r²SCAN+D3(BJ) run on ordered YOBr0.5I0.5 (No. 99), neutral Br vacancy (VBr), 48-site supercell, all Δμ = 0 relative to the elemental phases finished: defect formation energy = 4.65 eV
r²SCAN run on Si8Ge5Sn3 (P3m1), neutral Si-on-Ge antisite (site 5 of 5), 64-atom cell, from the pure elements finished: defect formation energy = 0.05 eV
r²SCAN+SOC run on Zr3Nb2CN4 (Cm), neutral C-on-N antisite (site 1 of 4), 30-atom cell, from the pure elements (remark: doubtful: it includes the strain energy of another functional's geometry) finished: defect formation energy = 1.19 eV
PET-OMat-S+D3(BJ) (machine-learned potential) run on Cd2Zn4S5Se (Cm), neutral Se interstitial, 36-atom cell, from the pure elements finished: defect formation energy = 1.79 eV
HSE06 run on ordered Hg0.2Zn0.8S0.8Se0.2 (No. 8), neutral Zn vacancy (VZn) (site 4 of 4), 30-site supercell, all Δμ = 0 relative to the elemental phases (remark: doubtful: it includes the strain energy of another functional's geometry) finished: defect formation energy = 5.17 eV
r²SCAN+SOC run on Mo4Al3 (I4/mmm), neutral Mo vacancy (next to 5 Al and 9 Mo), 35-atom cell, Al-rich (remark: doubtful: it includes the strain energy of another functional's geometry) finished: defect formation energy = 1.80 eV
r²SCAN+rVV10 run on GaPd14V (No. 123), neutral Pd vacancy (Vac_Pd) (site 5 of 5), 32-site supercell, all Δμ = 0 relative to the elemental phases (remark: doubtful: it includes the strain energy of another functional's geometry) finished: defect formation energy = 1.41 eV
SCAN run on AgAu3 (No. 194), neutral Ag vacancy (VAg), Ag-rich limit, 24-atom supercell (remark: doubtful: it includes the strain energy of another functional's geometry) finished: defect formation energy = 0.91 eV
r²SCAN+D3(BJ) run on ordered KTa0.5Nb0.5O3 (No. 44), neutral O vacancy (VO) (site 1 of 3), 30-site supercell, all Δμ = 0 relative to the elemental phases (remark: doubtful: it includes the strain energy of another functional's geometry) finished: defect formation energy = 6.04 eV
r²SCAN+SOC run on MoTa5N6 (No. 157), neutral N vacancy (VN) (next to 5 Ta), 36-site supercell, all Δμ = 0 relative to the elemental phases (remark: doubtful: it includes the strain energy of another functional's geometry) finished: defect formation energy = 3.31 eV
PBEsol run on Zn3Y2Ge (No. 69), neutral Ge vacancy (VGe), 36-site supercell, all Δμ = 0 relative to the elemental phases finished: defect formation energy = 2.75 eV
PET-OMat-S (machine-learned potential) run on L12 Al3Pu, neutral Pu vacancy (VPu), Pu-rich limit, 32-atom supercell finished: defect formation energy = 2.48 eV
r²SCAN run on Al4NPAs2 (Pmm2), neutral As-on-Al antisite (next to 1 N), 32-atom cell, from the pure elements finished: defect formation energy = 2.66 eV
PBEsol run on ZnRh3La2 (No. 166), neutral H interstitial (H_i), 24-site supercell, all Δμ = 0 relative to the elemental phases finished: defect formation energy = -0.25 eV
rVV10 run on Hf3TiSe8 (P-3m1), neutral Hf vacancy (site 2 of 2), 36-atom cell, from the pure elements finished: defect formation energy = 6.57 eV
r²SCAN+D3(BJ) run on Sc6AsP2Sb3 (No. 12), neutral Sb vacancy (VSb) (site 1 of 2), 36-site supercell, all Δμ = 0 relative to the elemental phases (remark: doubtful: it includes the strain energy of another functional's geometry) finished: defect formation energy = 2.93 eV